First-principles data

CuAu-type InGaAs2, +3% uniaxial strain along [110], other dimensions held by DFT-PBE -> elastic strain energy 5.589 meV atom⁻¹, uniaxial stress (tension positive) 2.374 GPa
Sc4PO4Cl (C2/m) by SevenNet-l3i5 (machine-learned potential) -> lowest zone-center optical phonon frequency (negative if imaginary) 47.07 1/cm
Zr5Al2C3 (R-3m), -1.5% biaxial strain in the (0001) plane by DFT-PBEsol -> cell length a 3.253 angstrom, c-axis lattice parameter 51.92 angstrom, volumetric mass density 5.718 g/cm^3, average nearest-neighbor distance 2.411 angstrom, shortest Zr–neighbor distance in the first coordination shell 2.225 angstrom, longest Zr–neighbour distance in the first coordination sphere 2.349 angstrom
Ga3PAs2 (Imm2), -2.25% uniaxial strain along [001] by GFN1-xTB (tight binding) (remark: without LO-TO splitting) -> highest optical phonon frequency at Γ 312 1/cm